First-principles data

We ran r²SCAN on a (0 0 1) slab of tetragonal La$_{2}$Pd$_{4}$P$_{3}$ (I$\bar{4}$m2) (top layer 2 Pd, then P and, on the other side, top layer P, then La) and found that its mean specific surface energy is 1.28 J/m^2 and its mean surface stress (f$_{xx}$ + f$_{yy}$)/2 (tension positive) is 0.0 N/m.

When a (100)-oriented surface of scandium tin tantalum oxide ScSnTaO6 (P42nm) (terminated by 3 O, with ScSnTa beneath, from the bulk band edges) is calculated with HSE06, the IP is 8.90 eV.

We ran r2SCAN+rVV10 on a neutral Ba vacancy in BaAg2Te2 (Pnma) (Ba-rich) and found that its formation enthalpy is 5.08 eV.

We ran HSE06 on a chromium substitutional on antimony in rhombohedral antimony triiodide and found that its (0/1−) level relative to the valence band maximum is 1.13 eV, its (0/1−) level's depth below the conduction band minimum is 1.49 eV, its (1−/2−) level relative to the valence band maximum is 2.37 eV, its (1−/2−) level's depth below the conduction band minimum is 0.24 eV, its (2−/3−) level relative to the valence band maximum is 2.45 eV and its (2−/3−) level's depth below the conduction band minimum is 0.17 eV.

When a dilute Sb impurity in orthorhombic SRO is calculated with r²SCAN (remark: it replaces Ru; with a chemical potential of -1.27 eV for the replaced atom), the E$_{sol}$ relative to the pure solute element is -2.23 eV.

When a fluorine substitutional on oxygen next to a magnesium substitutional on zirconium in monoclinic zirconium oxide (P2$_{1}$/c) is calculated with r²SCAN, the E$_{rel}$ (lowest found at r = 4.91 Å, q = -1, zero at the nearest pair) is 0.55 eV and the E$_{rel}$ (lowest found at r = 5.02 Å, q = -1, zero at the nearest pair) is 0.58 eV.

When a (0 0 1) slab of orthorhombic Gd$_{2}$OSe$_{2}$ (Pnma) (top layer Se, then Gd, Gd, O, Se and Se) is calculated with r²SCAN, the offset of occupied surface levels above the VB edge is 0.43 eV and the direction-averaged surface stress (tensile positive) is -0.2 N/m.

We ran r2SCAN with HSE06 band edges on a nitrogen substitutional on oxygen in triclinic MgGe$_{2}$O$_{5}$ (P$\bar{1}$) (2i position, fractional coordinates 0.41, 0.2, 0.0) and found that its 0–0 transition energy for hole capture starting from charge state -1 is 2.54 eV, its relaxation energy for hole capture in charge state -1 is 1.41 eV, its mean phonon energy ħω for hole capture at q = -1 is 47 meV, its Huang–Rhys factor (lower bound) for hole capture in the -1 charge state is 30.1, its classical energy barrier for hole capture by multiphonon emission at charge -1 is 0.23 eV and its luminescence peak if a centre of charge -1 captures a hole radiatively is 1.13 eV.

We ran HSE06 on a (1 0 0) slab of monoclinic Sr$_{8}$PtSi$_{2}$O$_{14}$ (C2) (top layer O, then O and Sr, from the bulk band edges) and found that its conduction band minimum below the vacuum level is 1.00 eV.

When a (0 0 1) slab of tetragonal HfNi$_{2}$Pt (P4/mmm) (top layer 2 Ni, then HfPt and, on the other side, top layer HfPt, then 2 Ni) is calculated with r²SCAN, the mean specific surface energy is 2.44 J/m^2 and the mean surface stress (f$_{xx}$ + f$_{yy}$)/2 (tension positive) is 2.6 N/m.

We ran r2SCAN with HSE06 band edges on a lithium substitutional on strontium in monoclinic SrCuScSe$_{3}$ (P2$_{1}$/m) (growth conditions most conducive to defect formation) and found that its formation energy (E$_{F}$ = E$_{g}$/2) is 0.11 eV.

We ran r²SCAN on a dilute Pt solute in C54 TiSi2 (Fddd) (remark: it replaces Ti) and found that its heat of solution ΔH$_{sol}$ at the solubility limit is 1.24 eV and its volume change ΔV is -1.4 Å³ per solute atom.